At the HSE level, NbVMo2 (space group No. 123) (remark: without LO-TO splitting) shows a maximum zone-center phonon frequency (no LO-TO splitting) of 289 cm-1.
At the PET-OMat-S (machine-learned potential) level, Cd4PbS4Se (space group No. 160) (remark: without LO-TO splitting) shows a maximum zone-center phonon frequency (no LO-TO splitting) of 281 cm-1.